First-principles data

hybrid DFT (HSE06) predicts that C on Se's site in MgZnSe2 [P-4m2] (an ordered alloy) (remark: this charge state isn't settled) has a shortest C–Zn bond length, q = 0 of 2.06 Å, a carbon displacement from the lattice site in the 0 charge state of 0.17 Å, a shortest C–Zn bond length, q = -1 of 1.99 Å, a carbon displacement from the lattice site in the -1 charge state of 0.05 Å, a shortest C–Zn bond length, q = -2 of 1.94 Å and a carbon displacement from the lattice site in the -2 charge state of 0.11 Å.